B segregated at the Σ5 (210)[001] symmetric tilt grain boundary in fcc Rh, most energetically favourable site, 1 impurity atom per 0.81 nm²
functional: r²SCAN
shortest B-Rh distance from the solute: 2.05 Å
Bader charge of the B solute: 0.25 e
Voronoi volume of the B solute: 10.0 Å³